According to MVS, Mg5TaO6 in C2/m (remark: doubtful: a missing or small moment may come from starting with too little spin, or none) has a N(E) within ~0.4 eV of EF of 0.334 states/eV per atom.
At the BEEF-vdW level, Ga6TeSe2S3 in P3m1 (+1.5% strain along [1-100], no Poisson relaxation) (remark: doubtful: the cells may differ in a second way, such as a distortion that only some of them made, so their differences needn't come from the stated change) shows an energy relative to the unstrained structure of 1.113 meV per atom.
According to r2SCAN+D3(BJ), Hf2Ti2SnS10 in C2/m has a shortest Ti–neighbor distance in the first coordination shell of 2.393 Å and a first-shell Ti bond distance (max.) of 2.517 Å.
According to rev-vdW-DF2, MgIn2SnO6 in P-3m1 has a reflectivity at 589 nm of 15.80 %, a refractive index at 589 nm of 2.230, an extinction coefficient at 589 nm of 0.401, a refractive index at 193 nm of 1.996 and an extinction coefficient at 193 nm of 0.767.
According to PBEsol+DMFT, Mn2CoIn in F-43m has a largest screened d-shell local moment in the paramagnetic phase of 3.277 μB and a largest unscreened (instantaneous) d-shell local moment of 3.497 μB.
At the MACE-MPA-0 (machine-learned potential) level, BaSr2Sc4O9 in R-3m (remark: without LO-TO splitting) shows a highest Γ-point phonon frequency of 720 cm^-1.
At the PET-OMat-S (machine-learned potential) level, TiFeNiAl in F-43m shows a bulk modulus K of 167 GPa.
According to DFT-PBEsol, Hg6S2SeTe3 in C2/m (with the lattice vectors of Pb6S2SeTe3) has a N(E) within ~0.4 eV of EF of 0.564 states/eV per atom.
At the r2SCAN+rVV10+SOC level, Hf3Co6B3Si2Ge in Fmm2 (-0.75% biaxial strain in the (001) plane) shows an average volume per atom of 11.5 Å³ per atom.
According to DFT-r2SCAN, MnB4 in Immm (shear strain of +4.5% between the [001] and [100] directions) has a N(E) within ~0.2 eV of EF of 0.099 states/eV per atom, an electron spin polarization in an energy window around EF of -21.05 %, a maximum spin magnetic moment on a single atom of 0.717 μB, an energy relative to the unstrained structure of 11.43 meV per atom and a shearing stress of 11.15 GPa.
At the DD-RSH-CAM+SOC level, Sb2Se2Te in R-3m (under uniaxial strain of +1% in the [11-20] direction) shows a theoretical lowest direct band-gap energy E_dir of 0.505 eV.
At the SevenNet-l3i5 (machine-learned potential) level, BaPbSn2O6 in Amm2 shows a bulk modulus K of 123 GPa.
According to HISS, Na2NiS2 in Ibam (remark: not the ground state; doubtful: it relaxed to a cell whose proportions differ from the given one's by over 8%) has an average volume per atom of 21.3 Å³ per atom.
At the optPBE-vdW level, PbCrF4 in C2/m shows a CBM effective mass of 0.62 m₀.
At the PET-OMat-S (machine-learned potential) level, CsTlLi2Br4 in I-42m shows an average volume per atom of 35.8 Å³ per atom.
At the DFT-r2SCAN level, HgMg2S2Te in P3m1 (under uniaxial strain of +0.5% in the [0001] direction) shows an average volume per atom of 26.9 Å³ per atom.
At the rMS-RPBEl level, HfFeAl5 in P4/mmm (-3.6% (110) biaxial strain) shows an average volume per atom of 15.4 Å³ per atom.
According to DFT-PBEsol, Ca4CuO5 in I4/m has an average volume per atom of 12.7 Å³ per atom.
In the lab, P (molecular P4) at ambient pressure shows a density of 1.82 g/cm³. According to r2SCAN+D3(BJ), P in Immm (at 4 GPa) has a theoretical density of 3.730 g/cm3, a ⟨dNN⟩ of 2.291 Å and a mean radius of the first coordination shell around the phosphorus site of 2.291 Å.
According to DFT-HSE06, MgGaSiN3 in Cc has an average volume per atom of 10.8 Å³ per atom.
According to evGW@r2SCAN, Mo2VReTe8 in Imm2 has a theoretical lowest direct band-gap energy E_dir of 1.198 eV.
According to vdW-DF-cx, Hf2Mn3Ga in R-3m (remark: doubtful: it includes the strain energy of another functional's geometry) has a formation energy from the elements of -0.35 eV per atom.
At the PET-OMat-S (machine-learned potential) level, NaGaSTe in Ima2 (at 4.5 GPa) shows an average volume per atom of 22.4 Å³ per atom.
At the PET-OMat-S (machine-learned potential) level, Ru3Ag2Co7 in P3m1 shows a formation energy from the elements of 0.22 eV per atom.